Computed values

When Ni<sub>2</sub>Rh<sub>3</sub>O<sub>8</sub> (C2/m, No. 12) is calculated with r2SCAN+U, the modulus of elasticity in shear is 62.5 GPa, the modulus of elasticity is 164 GPa, the negative ratio of transverse to axial strain is 0.31, the volumetric mass density is 6.51 g/cm³, the K is 134 GPa and the elastic anisotropy index Aᵁ is 0.75.

When Ca4Ni4Si3 (Cmcm) is calculated with DFT (r2SCAN), the calculated energy gap is 0.00 eV.

When LiY2CrO6 (P21/c) is calculated with r2SCAN+U, the magnetic moment at the Cr site is 0.95 μ_B.

When YMg3Zn4 (P4/mmm) is calculated with DFT (r2SCAN), the intensity reflection coefficient at 450 nm is 68 %, the intensity reflection coefficient at 550 nm is 69 %, the intensity reflection coefficient at 633 nm is 69 % and the intensity reflection coefficient at 650 nm is 70 %.

When FrBaSbS<sub>4</sub> (P2<sub>1</sub>/m, No. 11) is calculated with hybrid DFT (HSE06), the calculated smallest direct band-gap energy E<sub>g</sub>,dir is 3.10 eV, the calculated SOC-corrected band gap is 3.09 eV and the calculated SOC-corrected minimum direct gap is 3.09 eV.

When AgIn2S3Cl (R-3m) is calculated with hybrid DFT (HSE06), the calculated smallest direct band-gap energy E<sub>g</sub>,dir is 1.94 eV and the calculated SOC-corrected band gap is 1.90 eV.

We ran DFT (r2SCAN) on ScPd<sub>8</sub>Sn<sub>2</sub> (Immm, No. 71) and found that its free-carrier plasma energy without interband screening is 4.61 eV, its lowest bare plasma energy over all polarisations is 3.87 eV, its plasmonic FOM (−Re ε/Im ε) at 633 nm is 0.22, its solar absorptance α<sub>s</sub> (opaque) is 40 %, its luminous transmittance of a 10 nm thick film is 24 % and its width of the energy range where the principal components of Re ε differ in sign is 0.00 eV.

We ran DFT (r2SCAN) on Sr3Rh2Zn4 (C2/m) and found that its average Bader volume of Sr is 20.0 Å3, its average Bader volume of Rh is 30.5 Å3 and its average Bader volume of Zn is 23.2 Å3.

We ran DFT (r2SCAN) on SrPt<sub>2</sub>B (P6<sub>2</sub>22, No. 180) and found that its B quadrupolar coupling magnitude is 1.05 MHz and its max. NQR freq. (B) is 0.560 MHz.

When LaCuPF (P4/nmm, No. 129) is calculated with DFT (r2SCAN), the E<sub>form</sub> is -2.22 eV/atom.

We ran DFT (r2SCAN) on InTaF<sub>6</sub> (Fm-3m, No. 225) and found that its first-order pressure coefficient of the electronic gap is -588 meV/GPa, its calculated derivative of the band gap with respect to ln V is 8.25 eV, its calculated dE_g^dir/d ln V is 8.25 eV and its K is 14.0 GPa.

We ran r2SCAN+U on Sr<sub>2</sub>Mo<sub>2</sub>O<sub>5</sub>N (Pmmm, No. 47) and found that its EFG V<sub>zz</sub> (Sr) is -0.91 ×10²¹ V/m², its electric field gradient asymmetry η at the strontium nucleus is 0.54, its Sr quadrupolar coupling magnitude is 6.74 MHz, its max. NQR freq. (Sr) is 1.10 MHz, its EFG V<sub>zz</sub> (N) is -3.94 ×10²¹ V/m² and its electric field gradient asymmetry η at the nitrogen nucleus is 0.06.

When ordered W<sub>0.8</sub>Mo<sub>0.2</sub> (I4/m, No. 87) is calculated with DFT (r2SCAN), the color coordinate L* is 80, the CIELAB a* is -2, the CIELAB b* is 3 and the C* value in CIELAB color space is 3.

When TaMoCo<sub>4</sub> (F-43m, No. 216) is calculated with DFT (r2SCAN), the magnetic moment at the Mo site is 0.83 μ_B and the magnetic moment at the Co site is 1.79 μ_B.

We ran r2SCAN+rVV10 on the Mössbauer hyperfine parameters of 121Sb in La<sub>2</sub>AlSb<sub>4</sub> (P-4m2, No. 115) and found that its average isomer shift relative to InSb is 0.05 mm/s.

When BaPt<sub>2</sub>ZnAl (I-4m2, No. 119) is calculated with DFT (r2SCAN), the Al 3p electron count per atom (filled states) is 2.3 and the occupied Al 3p band center relative to the Fermi level is -3.68 eV.

When La5Mg2Al (I4/mmm) is calculated with DFT (r2SCAN), the net spin moment is 0.00 μB/atom.

We ran DFT (r2SCAN) on La<sub>2</sub>Ga<sub>3</sub>Sn<sub>3</sub> (Pmmm, No. 47) and found that its intensity reflection coefficient at 450 nm is 67 %, its intensity reflection coefficient at 550 nm is 72 %, its intensity reflection coefficient at 633 nm is 73 % and its intensity reflection coefficient at 650 nm is 73 %.

When CsAgCu<sub>2</sub>Se<sub>2</sub> (C2/m, No. 12) is calculated with hybrid DFT (HSE06), the calculated energy gap is 2.59 eV.

We ran DFT (r2SCAN) on VCrIr<sub>6</sub> (P-6m2, No. 187) (remark: metallic, and in good metals electrons carry most of the heat) and found that its bulk/shear modulus ratio is 1.72, its longitudinal elastic wave velocity (v<sub>l</sub>) is 5.54 km/s, its shear wave velocity is 3.17 km/s, its average acoustic velocity is 3.52 km/s, its θ<sub>Debye</sub> is 438 K and its minimal lattice thermal conductivity (k<sub>min</sub>) is 1.2 W/m-K.

When Hf<sub>3</sub>TiSb<sub>2</sub>P<sub>2</sub> (P3m1, No. 156) is calculated with DFT (r2SCAN), the density of states at the Fermi energy including spin-orbit interaction is 0.24 per eV per atom.

We ran DFT (r2SCAN) on Rb2WAs2O9 (P-1) and found that its volume per atom is 16.8 Å^3/atom.

We ran DFT (r2SCAN) on LaMg2Pd4Zn (R-3m) and found that its E<sub>form</sub> is -0.66 eV/atom.

When CaFeAl<sub>3</sub> (Pm-3m, No. 221) is calculated with DFT (r2SCAN), the free-carrier plasma energy without interband screening is 2.02 eV, the lowest plasmon energy is 13.88 eV, the solar absorptance α<sub>s</sub> (opaque) is 58 %, the luminous transmittance of a 10 nm thick film is 24 % and the mean ε2 over 800–2500 nm (interband only, no Drude term) is 7.3.